DFT results

YCoHfN3 in R3m by r²SCAN -> total magnetic moment per atom 0.00 Bohr magnetons per atom